Computed values

Al₂ScBN₄ (R3m) / CAM-B3LYP / theoretical direct gap Eg,dir: 7.900 eV
Sn8S4SeTe3 (C2/m), -1% uniaxial strain along [001] / GAM / theoretical direct gap Eg,dir: 0.347 eV
wurtzite zinc monosulfide (P6₃mc), +3% equibiaxial strain in (112̄0) / PBEsol / theoretical direct gap Eg,dir: 1.762 eV [experiment: unstrained ZnS (2H, P63mc): band gap 3.91 eV (2 K, gap at Gamma)]
PtSnTiSe₆ (P3m1), +2% uniaxial deformation along [11̄00], cell otherwise fixed / HSE06+D3(BJ) (remark: doubtful) / theoretical direct gap Eg,dir: 0.560 eV
AgCa₂LiCl₆ (R3), +2% equibiaxial strain in (0001), other strain components zero / r2SCANh / theoretical direct gap Eg,dir: 5.060 eV
In₂MgGeN₄ (I4̄2m) / M06-SX / theoretical direct gap Eg,dir: 2.333 eV
carbon diselenide (Pa3̄), at 2 gigapascals / GLLB-SC / theoretical direct gap Eg,dir: 3.201 eV
scandium sesquitelluride (Fddd), [100], [001] shear strain component = +3.6% / SCAN0 / theoretical direct gap Eg,dir: 1.506 eV
SnZnSe2 (I-42d) / PBE0 / theoretical direct gap Eg,dir: 1.989 eV
C16H8N2 (P-1), at 1 GPa / LDA / theoretical direct gap Eg,dir: 1.341 eV
SnHgCu₂Te₄ (I4̄2m), +1.2% uniaxial strain parallel to [001] / HSE06 / theoretical direct gap Eg,dir: 0.345 eV
SrLi2S2 (I41/amd) / HSE06 / theoretical direct gap Eg,dir: 4.021 eV
Al₂B₄As₃PSb₂ (Cm), +3% uniaxial strain parallel to [010] / HSE06 / theoretical direct gap Eg,dir: 0.986 eV / mh* (harmonic average over directions): 0.261 m_0 / strain energy per atom: 8.941 meV/atom / σ_uniaxial (tensile > 0): 5.257 GPa
C3H7PO2 (P-1), at 2 GPa / HSE06+D3 / theoretical direct gap Eg,dir: 5.439 eV / mh* (harmonic average over directions): 1.887 m_0
δ-tripotassium hexafluoroaluminate, -2% equibiaxial strain in (001) / PBEsol / theoretical direct gap Eg,dir: 6.615 eV
Al₂Ba₄Ge₂AsP (Pm) / r²SCAN / theoretical direct gap Eg,dir: 0.587 eV
CuRbSe (P6₃/mmc) / HSE06 / theoretical direct gap Eg,dir: 1.351 eV
wurtzite magnesium telluride / HSE06+D3 / theoretical direct gap Eg,dir: 3.384 eV / total energy with respect to the P3̄m1 structure: -71.80 meV/atom [experiment: band gap 3.49 eV (β, wurtzite, direct)]
ZnAl2Se4 (R-3m) / rev-vdW-DF2 / theoretical direct gap Eg,dir: 0.985 eV [experiment: ZnAl2Se4 (I-4): band gap 3.68 eV (single crystal, 10 K, direct, from A exciton series limit, E||c, excitonic reflection spectra)]
Cd₄ZnSe₅ (I4̄) / evGW0@r2SCAN / theoretical direct gap Eg,dir: 1.734 eV
magnesium thioindate (R3̄m) / HSEsol / theoretical direct gap Eg,dir: 1.983 eV / mh* (harmonic average over directions): 0.979 m_0
NiAs-type baria (P6₃/mmc), -1% equibiaxial strain in (101̄0) / DD-PBE0 / theoretical direct gap Eg,dir: 4.279 eV [experiment: unstrained BaO (NaCl type, Fm-3m): smallest direct gap 3.98 eV (single crystal, 2 K, direct gap at X point)]
Cd₂PbS₃ (C2/c), in the PbCd₂Se₃ lattice / HSE06 / theoretical direct gap Eg,dir: 2.011 eV
dipotassium pentaselenide (C2/m), at 1 gigapascals / PBE0 / theoretical direct gap Eg,dir: 2.546 eV